Formula; System; Theory; Remark; Permanent energy change of the relaxed substrate and any sputtered or scattered species at rest, referenced to the unbombarded substrate and free projectile [eV]
clean W(100); one impact of a neutral 15 eV He atom, incident along the normal, on a line that passes 1.21 Å from W at the top and 1.58 Å from W at the top, slab at 0 K; RPBE on r2SCAN geometries; "not checked against measurements; one trajectory, not a mean; too near zero to tell its sign"; 0.00
initially bare Si(100), with buckled dimers (p(2×2)), after adding 10.2 Cl per nm²; one impact of a neutral 25 eV Ar atom, incident along the normal, aimed at a point 0.1 Å from the highest Si atom, on a line that passes 1.85 Å from Cl 1.0 Å above the top and 0.10 Å from Si at the top, slab at 0 K; r2SCAN+rVV10 on r2SCAN geometries; "not checked against measurements; one trajectory, not a mean"; 1.91